DFT results

Co diffusion along the coincidence interface of Cu(111) with O-terminated α-quartz SiO2(0001) (matched at 4:1 surface cells, rotated by 0°, SiO2 strained by 2.8% and 2.8%) was studied in DFT (PBEsol) (remark: the same calculation in r2SCAN missed its lab check; an idealized interface; may depend on the cell's width), where its barrier to cobalt migration by an interstitial or interstitialcy mechanism along [-101] equals 0.35 eV.